bixbyite In2O3 (Ia-3), Mo on In's site next to interstitial F, charge +1, spin 1/2, on the In site with 6 O at a mean 2.19 Å, about C1 symmetry, nucleus: Mo with 6 O at 1.85 to 2.18 Å and 1 F at 2.07 Å, part of the defect and with the most spin
functional: DD-PBE0 on HSE06 geometries
remark: not checked against measurements
eQV_zz/h for ⁹⁵Mo: -4.86 MHz

F-43m GaP host with selenium incorporated at 1.56% of the phosphorus lattice positions (3.9×10²⁰ cm⁻³), periodic array of neutral dopants, at the undoped r2SCAN lattice, no spin-orbit coupling
functional: r2SCAN
remark: the same calculation in HSE06 missed its lab check; the sampled k-points may miss some valleys
E<sub>F</sub> − E<sub>VBM</sub>: 1.975 eV
m*<sub>e</sub>,opt: 0.394 m0
bare plasma frequency ω<sub>p</sub>: 1.16 eV

InGaZnO<sub>4</sub> (amorphous, surface OH: 6.9 nm⁻²), band of the rock of CH3 bonded to Sn (the higher in wavenumber of 2 such; 2 modes per cell) at the reacting site after the step O-SnMe3* + H2O → O-SnMe2(OH)* + CH4 (earlier: SnMe4 binds at O-H and loses Me as CH4), 1.2 nm² cell
functional: PBEsol
remark: such values missed their lab check in r2SCAN+rVV10; one small patch, and a learned potential made the glass; another conformer than in r2SCAN+rVV10; the product may have lower forms
harmonic vibrational frequency (intensity-weighted average): 794 cm^-1

elementary step SiH<sub>2</sub>OH* + * → SiH<sub>2</sub>* + OH* on Si-terminated Mo<sub>5</sub>Si<sub>3</sub>(110)
functional: r2SCAN+rVV10//rev-vdW-DF2
remark: the same calculation in rev-vdW-DF2 missed its lab check
reaction barrier measured from the adsorbed reactant: 0.96 eV

aluminum nitride (AlN), Si–Li complex (Si<sub>Al</sub>–Li<sub>Al</sub>), in its lowest form at each charge
functional: HSE06
remark: not checked against measurements
defect level E(0/-1) − E<sub>v</sub>, hydrostatic strain with ΔV/V₀ = -1.5%: 1.350 eV
defect level E(0/-1) − E<sub>v</sub>, hydrostatic strain with ΔV/V₀ = +1.5%: 1.355 eV
defect level E(0/-1) − E<sub>v</sub>, (001) biaxial strain of -2%: 1.454 eV
defect level E(0/-1) − E<sub>v</sub>, (001) biaxial strain of +2%: 1.216 eV
thermodynamic transition level (0/-1) relative to the valence band maximum, uniaxial stress along [100] giving -1% strain, energetically preferred orientation: 1.375 eV
thermodynamic transition level (0/-1) relative to the valence band maximum, uniaxial stress along [100] giving +1% strain, energetically preferred orientation: 1.326 eV

fluorinated β-Ga<sub>2</sub>O<sub>3</sub>(010), θ(F) = 11.6 nm⁻², ligand transfer F* + SiBr4 → Br* + SiFBr3, which hands Br to a top Ga atom (originally bonded to 3 F and 2 O), 1.37 nm² cell
functional: rev-vdW-DF2//r2SCAN+rVV10
remark: r2SCAN+rVV10 missed its lab check on barriers; the saddle covers only part of the step; the surface is metastable, as it has a lower form
E<sub>TS</sub> relative to the separated reactants: -0.01 eV

(2×1)-reconstructed Si<sub>0.5</sub>Ge<sub>0.5</sub>(100) surface with each dimer atom terminated by one hydrogen atom, etch step (*Ge)(*Si)Ge(OH)2 + H2O(g) + H2O(g) → (*Ge)Ge(OH)3 + *SiH + H2O(g) (H2O breaking the Ge-Si back bond, with a second H2O as the proton's relay; once the site has reacted with 1 H2O), at the Ge that starts bonded to O at 1.79, O at 1.80, Si at 2.40 and Ge at 2.44 Å, whose 2.40 Å bond breaks, 1.22 nm² cell
functional: transition-state theory on HSE06-D3(BJ)//r2SCAN+rVV10
remark: r2SCAN+rVV10 missed its lab check on barriers; a lower path may exist; one random arrangement of the alloy
log base 10 of the per-second reaction rate constant of the adsorbed species at 25 °C: -26.1
log base 10 of the per-second reaction rate constant of the adsorbed species at 250 °C: -10.0
log base 10 of the per-second reaction rate constant of the adsorbed species at 600 °C: -1.5

hydroxylated monoclinic HfO2(001), with 7.6 bridging OH per nm², Cl atom (bonded to Si; one of 2 alike) of intact adsorbed SiCl4, coverage 0.95 per nm²
functional: PBEsol ΔSCF on r2SCAN+rVV10 geometries
remark: its lab check passed, but had no case like this
Cl 2p3/2 BE (vs. E<sub>vac</sub> of the adsorbate-free surface, one-point calibration to experiment): 204.89 eV